Simulation summary

formula, system, theory, Bader charge of Cu (ground state) [e], "Bader charge of Cu (with the core hole, counting its charge) [e]"
pristine Cu(111), "surface Cu atom (bonded to 9 Cu, and to Ti of the adsorbate; level with the adsorbate-free surface's top heavy atom) beside intact adsorbed Ti(OMe)4, coverage 1.14 per nm²", r2SCAN on r2SCAN+rVV10 geometries, -0.08, 0.39